First-principles data

a-HfAl2O5, one Kr atom, min.-energy site, 1 cell, d(center–nearest atom) = 0.84 Å in pristine glass, min. contact d(Kr···O) = 2.70 Å
functional: r²SCAN+rVV10
remark: not checked against measurements; a learned potential made the glass; bonds of the glass change
incorporation energy relative to the isolated gas species (negative if bound): 1.42 eV
zero-point energy (ZPE) contribution to the energy of solution: 0.03 eV

diamond cubic silicon, Al interstitial, q = +2, 1 unpaired spin, defect density 1e20 cm⁻³, without phonon-carrier scattering
functional: PBEsol (partly with r²SCAN force constants) + T-matrix and Boltzmann transport
remark: the same calculation in r2SCAN missed its lab check on dopants that give free carriers; leaves out scattering by the defect's spin or reorientation
κ_lat(200 K): 149 W/(m K)
κ_lat(400 K): 67.8 W/(m K)
κ_lat(600 K): 44.6 W/(m K)

H-terminated 4H-SiC(0001) (one H per surface Si atom), etch step (*C)3Si• + ClF3(g) → (*C)3SiF + ClF2(g) (the dangling bond taking F from ClF3), simulation box with 0.98 nm² in-plane area
functional: RPBE//r²SCAN+rVV10
remark: r2SCAN+rVV10 missed its lab check on barriers; a state is metallic, and so sensitive to the k-mesh; a structure isn't fully relaxed; no saddle was found; on the hexagonally stacked one of this polytype's two terraces; semilocal DFT tends to lower or remove radicals' barriers
ΔE_overall (maximum of later-state minus earlier-state energy, incl. desorption): 0.13 eV

amorphous In-Ga-Zn-O (In:Ga:Zn = 1:2:1), O atom (bonded to 2 Ga and 1 Zn at 1.79 to 2.02 Å), defect-free quenched configuration #8
functional: LAK on r²SCAN geometries
remark: such values missed their lab check; a learned potential made the glass
¹⁷O quadrupolar coupling constant C_Q: -4.79 MHz

t-PbZr0.5Ti0.5O3(001) (space group P4mm) between Co-terminated CoAl(001) electrodes in short circuit, 17 cation planes thick, ending in (Zr,Ti)O2, ordered alloy, CsCl-type CoAl strained to fit the film, abrupt single-domain model
functional: spin-polarized r²SCAN+rVV10 on geometries relaxed without spin
remark: the same calculation in r2SCAN+rVV10 missed its lab check; sensitive to spin; a band edge is near the Fermi level in r2SCAN+rVV10, so carriers may spill into the film; includes any change in the interface's bonding
ΔφBn on switching P from pointing toward the electrode to pointing away from it: 0.86 eV

wurtzite aluminum nitride (P63mc), Li incorporated on the Al sublattice adjacent to Sc incorporated on the Al sublattice, charge -1, spin 1/2, about Cs symmetry, nucleus: N with 2 Al at 1.85 Å, 1 Sc at 2.05 Å and 1 Li at 2.29 Å, with the most spin
functional: DD-PBE0 on HSE06 geometries
¹⁴N isotropic hyperfine coupling constant: 20.1 MHz
¹⁴N dipolar HFCC A_dip (A∥ = A_iso + 2A_dip): 33.0 MHz
¹⁴N nuclear quadrupole coupling constant: 5.75 MHz
N↑ − N↓ in the atom's Voronoi cell: 0.715 electrons

clean Mo(110), one impact of a neutral 50 eV Ar atom, polar angle of incidence 75°, impact parameters of 1.83 Å and 1.43 Å with respect to two first-layer Mo atoms, surface temperature 0 K, depth counted downward from the top host atom
functional: r²SCAN molecular dynamics
remark: one trajectory, not a mean
kinetic energy of the projectile at t = 153.8 fs: 48.48 eV

hydroxylated (010) surface of β-Ga2O3 with terminal and bridging OH densities of 5.8 and 5.8 nm⁻², respectively, reaction O-GaCl2* + H2O → O-GaCl(OH)* + HCl (co-reactant's ligand exchange; following O-H* + GaCl3 → O-GaCl2* + HCl; the grafted Ga is bonded to one O and two OH of the surface), slab model with a 1.37 nm² lateral cell
functional: HSE06-D3(BJ)//r²SCAN+rVV10
remark: not checked against measurements
adsorption energy before reaction, E(adsorbed) − E(separated): -0.79 eV
reaction energy ΔE, separated reactants → separated products: 0.32 eV
pre-desorption reaction energy, from separated reactants to adsorbed products: -0.10 eV
E_des of the gaseous product: 0.42 eV

iridium monosilicide (Pnma), vacancy-assisted Ge migration, substitutional on the Si site, paired with a Si vacancy, b < a < c setting, chemical potentials limited by the elemental phases or spontaneous vacancy formation, competing compounds neglected
functional: r2SCAN
remark: this method missed its lab check; diffusion in real samples may be far faster
activation energy of diffusion with equilibrium vacancies, Ir-rich: 3.29 eV
activation energy of diffusion with equilibrium vacancies, Si-rich: 4.75 eV

F_i in a-In2O3, site where it relaxes to a fluoride ion in the -1 charge state, d(F–In) = 2.29, 2.29, 2.56 Å, EF = EC, μ_F = ½E(F2)
functional: HSE06
remark: a learned potential made the glass; not checked against measurements; one site in one model
ΔEf (charge -1): -3.06 eV

Nb adatom at a close-packed step edge on Nb(110)
functional: PBEsol
shortest distance to an Nb atom at the bottom of the step: 2.52 Å
Bader charge at the foot of the step: -0.12 e
Hirshfeld spin moment, absolute value, at the step's foot: 0.00 Bohr magnetons

amorphous In-Ga-Zn-O (In:Ga:Zn = 1:3:6), mean spectrum of 8 random O atoms, defect-free, melt-quenched sample 7, broadened by 1 eV, energy scale aligned to the experimental peak of ZnO
functional: r²SCAN with a full core hole
remark: not checked against measurements; a learned potential made the glass
maximum cross section σ_max of the sole O K-edge absorption peak: 0.90 Mb

gaseous NiClBr, name: bromochloronickel
functional: binary-encounter-Bethe (BEB) theory on Hartree-Fock orbitals with an ωB97M-V threshold
remark: not checked against measurements
electron-impact ionization rate constant (Maxwellian EEDF, Te = 2 eV): 1.8e-16 m³/s
electron-impact ionization rate constant (Maxwellian EEDF, Te = 3 eV): 1.8e-15 m³/s

amorphous InGaZnO4 with a surface OH density of 6.9 nm⁻², C atom (bonded to 3 H and C; one of 2 alike) of intact adsorbed ZnEt2, coverage 0.43 × 10¹⁴ cm⁻²
functional: r²SCAN ΔSCF on r²SCAN+rVV10 geometries
remark: its lab check passed, but had no case like this; one small patch, and a learned potential made the glass; the surface is metastable, as it has a lower form
BE(C 1s) relative to E_vac of the surface prior to adsorption (single-line experimental calibration): 289.10 eV

wurtzite gallium nitride, Fe incorporated on the Ga sublattice adjacent to O incorporated on the N sublattice, q = 0, S = 2, approx. Cs point group
functional: PBEsol on HSE06 geometries
total net spin on iron atoms: 3.44 electrons
total net spin on gallium atoms: 0.10 electrons
total net spin on nitrogen atoms: 0.40 electrons
total net spin on oxygen atoms: 0.06 electrons

AlTi2N (P63/mmc), vacancy-assisted Nb migration, on the Al sublattice, in a pair with one Al vacancy
functional: RPBE on r²SCAN geometries
remark: not checked against measurements; activation energies built on it missed their lab check
migration energy in the (001) plane: 0.85 eV
energy of the highest solute–vacancy exchange transition state above the lowest-energy solute–vacancy pair: 0.74 eV

clean AlAs(110), neutral S atom on As's site, 1.36 nm² cell
functional: RPBE//r²SCAN+rVV10
remark: r2SCAN+rVV10 missed its lab check; may include the trapping of the dopant's carrier
surface segregation energy referenced to layer 6, negative if favored: -0.67 eV
ΔE_seg(L6→L2), negative for favourable segregation: -0.08 eV
ΔE_seg from layer 6 to layer 3, negative when the atom prefers layer 3: -0.29 eV
E_seg(6→4), negative = favourable: -0.25 eV

Al7BN8 (Cm), Pd incorporated on the B sublattice, ordered alloy
functional: HSE06
maximum stable charge state, q_max: 1 e
minimum stable charge state: -3 e

added La atom in a-Zn2SiO4, in charge state +3, mean value across supercells
functional: r²SCAN+rVV10 on r²SCAN geometries
remark: not checked against measurements; a learned potential made the glass; a lower path may be missing
barrier to diffuse 10 Å from its lowest-energy site: 3.57 eV

wurtzite ZnO(10-10) fluorinated to 11.9 F/nm², F atom (in C5HF6O2; bonded to C; one of 6 alike) of reacted hexafluoroacetylacetone (enol) (split into C5HF6O2 (on Zn) and H (on O)), coverage 0.75 × 10¹⁴ cm⁻²
functional: HSE06 ΔSCF on r²SCAN+rVV10 geometries
remark: its lab check passed, but had no case like this; the surface is metastable, as it has a lower form; other products may be lower
BE(F 1s) relative to E_vac of the surface prior to adsorption (single-line experimental calibration): 694.13 eV

the reaction AlH2(dmap)* → AlH(dmap)* + H* on Al-terminated Ni2Al3(10-11), dmap: 1-dimethylamino-2-propoxide
functional: rev-vdW-DF2
remark: this method puts whole depositions too far uphill
reaction energy at infinite separation of the adsorbed species: 0.13 eV

clean Ag(111), ordered monolayer of the alcohol C12H26O (R-OH → RO* + ½ H2, R = dodecyl)
functional: BEEF-vdW on rev-vdW-DF2 geometries
remark: this kind of calculation missed its lab check
surface coverage that minimizes the energy per molecule (out of 3.97, 4.63 and 5.56): 3.97 molecules/nm²

m-zirconia, Al incorporated on the Zr sublattice adjacent to Cl incorporated on the O sublattice, charge -1, spin 1/2, on the O site with 3 Zr at a mean 2.09 Å, about C1 symmetry, nucleus: Zr with 6 O at 2.11 to 2.29 Å and 1 Cl at 2.52 Å, with the most spin
functional: HSE06
N↑ − N↓ in the atom's Voronoi cell: 0.357 electrons
integrated s spin density inside the atomic PAW sphere: 0.029 electrons
d-orbital spin population in the atom's PAW sphere: 0.263 electrons
f-orbital spin population in the atom's PAW sphere: 0.001 electrons

Ir (Fm-3m), cleavage through a sheet of Bi on Ir sites in the (111) plane, 3.91 Bi per nm² or 1 per 4 primitive cells of the plane, neutral cell, cut between atomic planes 2.22 Å apart
functional: r2SCAN
remark: not checked against measurements
change in rigid work of separation per Bi atom relative to the pure crystal: -2.16 eV
theoretical cohesive strength for rigid-block separation: 30.1 GPa
relative shift of the maximum traction from the pure-crystal value: -29.1 %

α-alumina (R-3c), Be incorporated on the Al sublattice, spin-polarized, total moment 2 μB at charge state +1 and 1 μB at charge state 0
functional: DD-r²SCAN + one-dimensional multiphonon theory with HSE06 coupling
remark: from an extrapolated curve; such values missed their lab check badly, and real capture can be far faster
direct multiphonon hole capture cross-section at 300 K, charge state 0: 3e-15 cm²

α-cristobalite SiO2(101) surface with 4.9 single silanol groups per nm², band of the Si-O stretch of OH bonded to Si (mixed with the motion of the slab's own bonds; the higher in wavenumber of 2 such; one mode per cell) at the reacting site before the step Al-O-H* + HfCl4 → Al-O-HfCl3* + HCl (earlier: AlMe3 monomer binds at O-H and loses Me as CH4, then H2O replaces the grafted group's Me with OH, releasing CH4 (twice)), computational cell 1.6 nm² in area
functional: rev-vdW-DF2
mean internuclear distance r of the bonds taking part in the stretch: 1.628 Å

otherwise bare InAs(110), reaction PH3(g) + CH3* → PH2* + CH4(g) (exchange with a surface group; the molecule's H atom bonds to the surface group's C atom, and the rest of the molecule stays on the surface) at a surface In atom, adjacent As-H group, surface supercell of 1.57 nm²
functional: transition-state theory on rev-vdW-DF2//r²SCAN+rVV10
remark: not checked against measurements
log10 of the gas-surface reaction rate in s⁻¹ per free site at a reactant gas pressure of 1 Torr and 400 °C: -1.4
log10 of the gas-surface reaction rate in s⁻¹ per free site at a reactant gas pressure of 1 Torr and 550 °C: -0.8
log10 of the gas-surface reaction rate in s⁻¹ per free site at a reactant gas pressure of 1 Torr and 700 °C: -0.3
log10 of the rate constant in s⁻¹ from the adsorbed state at 400 °C: 4.5
log10 of the rate constant in s⁻¹ from the adsorbed state at 550 °C: 5.8
log10 of the rate constant in s⁻¹ from the adsorbed state at 700 °C: 6.7

cubic boron phosphide, Ba incorporated on the B sublattice
functional: DD-RSH-CAM
distance between Ba and its nearest neighbor P in the +1 charge state: 2.50 Å
displacement of Ba from the lattice site in charge state +1: 0.77 Å
distance between Ba and its nearest neighbor P in the 0 charge state: 2.53 Å
displacement of Ba from the lattice site in charge state 0: 0.79 Å
distance between Ba and its nearest neighbor P in the -1 charge state: 2.59 Å
displacement of Ba from the lattice site in charge state -1: 0.78 Å

aqueous cleavage of the Si-C bond of Si(OH)2-CH2 in the ring Si(OH)2CH2(SiH2CH2) (a cluster model of SiC or SiCO) by HF, 3 explicit H2O added, c(etchant) = 1 mol/L, alternative path other than the lowest found, dissociative
functional: ωB97M-V/SMD//B3LYP-D4
remark: this method missed its lab check; rough, as a constrained structure stands in for a saddle
Gibbs free energy barrier at 25 °C (largest rise from the reactants or any preceding minimum): 117.5 kJ mol⁻¹

NaCl-type AlN with 25% Ca and 25% Ge substitution on the cation sublattice, unstressed, disorder represented by a single Al24Ca12Ge12N48 quasirandom cell
functional: LDA
remark: not checked against measurements
a: 4.310 Å

BP (F-43m) with Ge on 3.12% of the P sites (1.3×10²¹ cm⁻³), periodic array of neutral dopants, at the undoped r2SCAN lattice, no spin-orbit coupling
functional: LAK on r²SCAN geometries
remark: not checked against measurements
conduction band edge shift ΔEc on doping (lowest split level): 0.067 eV
unfolding weight of the lowest-energy CBM sublevel: 89 %
conduction band edge shift ΔEc on doping (second-lowest split level): 0.195 eV
unfolded spectral weight of the second-lowest component of the split conduction band minimum: 9 %

wurtzite-structure ZnO containing 16.7 at.% sodium and 16.7 at.% yttrium relative to total cations, no applied stress, one SQS realization with cell contents Zn32Na8Y8O48, uniformly poled (one domain)
functional: LDA
remark: the same calculation in r2SCAN+rVV10 missed its lab check; uncertain, as one strain is very soft; functionals disagree widely
piezoelectric strain constant d33: 23.0 pm/V